DFT results

r2SCAN+rVV10 predicts that a C atom (in C5H8O2; bonded to 2 C and O) of reacted acetylacetone (enol) (inserted into a surface Si-Si bond) on Si(100)-(2×1), with one NH2 and one H on each dimer, and every NH2 on the same side of the row (coverage 0.85 per nm²) (remark: other products may be lower) has a minimum bond distance r_min(C–C) of 1.34 Å, a largest bonded C–C distance of 1.49 Å, a C–O bond length of 1.36 Å and a perpendicular height above the outermost heavy atom of the adsorbate-free substrate of 1.5 Å. r2SCAN+rVV10 gives a C atom (bonded to 4 C) of intact adsorbed tBuCOOH on pristine Cu(111) (coverage 1.14 per nm²) a minimum bond distance r_min(C–C) of 1.51 Å, a largest bonded C–C distance of 1.54 Å and a perpendicular height above the outermost heavy atom of the adsorbate-free substrate of 4.1 Å. r2SCAN+rVV10 predicts that a C atom (in C6H10; bonded to 2 C, and to Si of the surface) of reacted 3-hexyne (turned into C7H13 (with CH3 from the slab, on Si)) on α-cristobalite SiO2(101) with 2.4 OSiMe3 and 2.4 OH per nm² (coverage 0.61 per nm²) (remark: one of several forms of this termination; other products may be lower) has a minimum bond distance r_min(C–C) of 1.35 Å, a largest bonded C–C distance of 1.52 Å, a C–Si bond length to the surface of 1.87 Å and a perpendicular height above the outermost heavy atom of the adsorbate-free substrate of 0.2 Å. r2SCAN+rVV10 predicts that a C atom (bonded to 3 C and Ru; one of 2 alike) of gaseous tricarbonyl(2,3-dimethylbutadiene)ruthenium (Ru(dmbd)(CO)3) (isolated molecule) has a minimum bond distance r_min(C–C) of 1.43 Å, a largest bonded C–C distance of 1.50 Å and a C–Ru bond length of 2.21 Å.